Crystal	Symmetry	System	Method	Remark	Formation energy E_f [eV]
Ti5NbIr6	Immm, #71	neutral V_Ti (next to 8 Ir, 2 Nb and 2 Ti), 24-atom supercell, referenced to the pure elements	DFT-r2SCAN	-	3.26
Ta2WVS8	P3m1, #156	neutral v_S (site 5 of 8), 36-atom supercell, referenced to the pure elements	rVV10	-	1.24
TaCu3Zn2	P4/mmm, #123	neutral Zn_Cu (14-fold site), 24-atom supercell, referenced to the pure elements	DFT-r2SCAN	-	0.13
Ta10Ge5Si	F222, #22	neutral V_Ge (10-fold site), 32-atom supercell, referenced to the pure elements	r2SCAN-L	doubtful: it includes the strain energy of another functional's geometry	3.36